First-principles data

Task: estimate the ωB97X-D3(BJ) result for the transition state of the gas-phase protolysis YCp3 + N2H4 → Y(NH2NH)Cp2 + CpH (singlet pathway).
Answer: Y-C distance (breaking bond) 2.80 Å, Y-C Mayer bond order (breaking bond) 0.53, H-N distance (breaking bond) 1.44 Å, H-N Mayer bond order (breaking bond) 0.27, Y-N distance (forming bond) 2.31 Å and Y-N Mayer bond order (forming bond) 0.91

Task: estimate the ωB97X-D3(BJ) result for the product complex of the gas-phase silylation YCp3 + SiH4 → Y(SiH3)Cp2 + CpH (multiplicity: singlet).
Answer: Y-C distance (bond that the reaction breaks) 2.95 Å, Y-C Mayer bond order (bond that the reaction breaks) 0.49, H-Si distance (bond that the reaction breaks) 3.19 Å, H-Si Mayer bond order (bond that the reaction breaks) 0.00, Y-Si distance (bond that the reaction forms) 2.84 Å and Y-Si Mayer bond order (bond that the reaction forms) 0.80